crystal	symmetry	case	method	remark	substitution energy [eV]
fergusonite YNbO4	C2/c	Br substituting for O (4-fold site), 1 in 16	SCAN	doubtful: it includes the strain energy of another functional's geometry	5.40
hafnium triselenide	No. 11	In at the Se position (In_{Se}) (site 2 of 3), 1-in-24 replacement	optB88-vdW	doubtful: it includes the strain energy of another functional's geometry	0.05
BiLa3O	No. 166	W at the Bi position (W_{Bi}), 1-in-7 replacement	HSE06	-	3.78
USi3	Pm-3m	Lu substituting for U, 1 in 8	MACE-MPA-0 (machine-learned potential)	-	0.89